DFT results

In$_{5}$NP$_{2}$Sb$_{2}$ (R3m), (11$\bar{2}$0)-oriented surface, 6.3 Å thin film / HSEsol (remark: doubtful: the cells may differ in a second way, such as a distortion that only some of them made, so their differences needn't come from the stated change) / calculated direct gap E$_{g}$,dir: 1.137 eV